Computed values

Task: estimate the optB88-vdW//r²SCAN+rVV10 result for the reaction OH* + EtSH → SEt* + H2O (EtSH = ethanethiol) on amorphous SiO2 with 4.1×10¹⁴ OH/cm² (supercell area of 1.45 nm²) (remark: r2SCAN+rVV10 missed its lab check on barriers; one patch of a glass that a learned potential made; the slab has a lower form).
Answer: reaction barrier from the adsorbed state 1.75 eV and ΔE‡ relative to the separated reactants 0.78 eV